{"formula": "Cs₈O₁₂Pb₇Sn(0 1 -1)", "sg": "P1, no. 1", "xc": "DD-RSH-CAM, as a correction to r²SCAN", "remark": "about 0.4 eV more on a face of like energy", "E_vac − E_VBM (DD-RSH-CAM, lowest-energy surface) [eV]": 4.39, "E_vac − E_CBM (DD-RSH-CAM) [eV]": 0.14}
{"formula": "Ba₃NbO₁₃Sc₄Sr₂", "sg": "P4/mmm, no. 123", "xc": "DFT (PBEsol)", "bulk elastic modulus [GPa]": 131}
{"formula": "ClO₃TiTm", "sg": "C2/m, no. 12", "xc": "r2SCAN meta-GGA", "remark": "4f moments left out", "net spin moment [μB per atom]": 0.00}
{"formula": "TaMnSb", "sg": "F-43m", "xc": "r2SCAN meta-GGA", "G-modulus [GPa]": 79, "E-modulus [GPa]": 199}
{"formula": "Fr₃SbTe₃", "sg": "Pnma, no. 62", "xc": "HSE06 hybrid DFT", "computed energy gap [eV]": 1.82}
{"formula": "Li2HgAl2S5", "sg": "C2221", "case": "P on S's site", "xc": "r²SCAN, against HSE06's band edges", "donor transition level below the conduction band minimum [eV]": 1.62, "EA − EV [eV]": 1.91, "depth ΔE of the deepest defect level from the closer of Ec and Ev [eV]": 1.62, "E_peak of the acceptor emission [eV]": 1.36, "classical capture barrier [eV]": 0.84}
{"formula": "ThCo3", "sg": "Pnma", "xc": "r2SCAN meta-GGA", "maximum local moment m_max [μB]": 1.81, "saturation magnetisation μ_0M_s [T]": 0.67, "spin polarization ratio at the Fermi energy (absolute value) [%]": 37, "energy by which FM order is favored over the best competing order [meV per magnetic atom]": 49}
{"formula": "Mn₄Pd", "sg": "Immm, no. 71", "xc": "r2SCAN meta-GGA", "average energy of a set of vacancies [eV]": 1.50}
{"formula": "Al₄As₄TeZn", "sg": "I-4, no. 82", "case": "neutral Zn vacancy", "xc": "r2SCAN meta-GGA", "change in net magnetic moment per vacancy [μB]": 1.77}
{"formula": "Fe2Pt", "sg": "Cmmm", "xc": "r2SCAN meta-GGA", "V/N [A^3/atom]": 13.4}
{"formula": "Al₃CaN₅Si", "sg": "P2₁, no. 4", "xc": "r2SCAN meta-GGA", "net spin moment [μB per atom]": 0.00}
{"formula": "LuHf2(CN2)N3", "sg": "C2/m", "xc": "r2SCAN meta-GGA", "G-modulus [GPa]": 24, "E-modulus [GPa]": 66}
{"formula": "AlIr₂O₆", "sg": "P2₁/c, no. 14", "xc": "r2SCAN meta-GGA", "bulk elastic modulus [GPa]": 267}
{"formula": "GeS₃₀Sc₄Zr₁₁", "sg": "C2/m, no. 12", "xc": "r2SCAN meta-GGA", "net spin moment [μB per atom]": 0.00}
{"formula": "Al₁₆Ga₈In₇IrO₄₈", "sg": "P1, no. 1", "xc": "r2SCAN meta-GGA", "net spin moment [μB per atom]": 0.00}
{"formula": "Li₄₈MoNO₂₂", "sg": "Pm, no. 6", "xc": "r2SCAN meta-GGA", "maximum local moment m_max [μB]": 2.38, "saturation magnetisation μ_0M_s [T]": 0.00, "energy by which FM order is favored over the best competing order [meV per magnetic atom]": -2}
{"formula": "Mg₅SSe₃Te", "sg": "R3m, no. 160", "xc": "r²SCAN+rVV10", "bulk elastic modulus [GPa]": 66}
{"formula": "AsGe₃Ni₄", "sg": "Pm, no. 6", "xc": "DFT (PBEsol)", "E_f [eV atom⁻¹]": -0.35}
{"formula": "Os₄Ti₅", "sg": "R-3, no. 148", "xc": "r2SCAN meta-GGA", "crystallographic density Dx [g/cm³]": 12.46, "decomposition energy ΔEd (compound minus competing phases) [meV/atom]": 7, "cohesion energy [eV atom⁻¹]": 6.93, "density of states at the Fermi level [per eV per atom]": 0.28}
{"formula": "Na₃O₅SrTa", "sg": "P-1, no. 2", "xc": "r2SCAN meta-GGA", "net spin moment [μB per atom]": 0.00}
{"formula": "Ni₃Th", "sg": "R-3m, no. 166", "xc": "r²SCAN+rVV10", "G-modulus [GPa]": 56, "E-modulus [GPa]": 151}
{"formula": "MgN₂Ta", "sg": "P6₃/mmc, no. 194", "xc": "r2SCAN meta-GGA", "computed energy gap [eV]": 0.00}
{"formula": "epsilon-Bi₂O₃", "experiment": "Bi2O3 (P21/c): cohesive energy = 1735.6 kJ/mol (298.15 K, enthalpy of atomisation at 298 K); Bi2O3 (α, P21/c): density = 9.2 g/cm³ (directly measured density)", "xc": "r2SCAN meta-GGA", "crystallographic density Dx [g/cm³]": 8.51, "decomposition energy ΔEd (compound minus competing phases) [meV/atom]": -40, "cohesion energy [eV atom⁻¹]": 3.90}
{"formula": "Al₃Ba₄FN₂O₁₇SiSr₄Y₄", "sg": "Pm, no. 6", "xc": "r2SCAN meta-GGA", "E_f [eV atom⁻¹]": -3.17}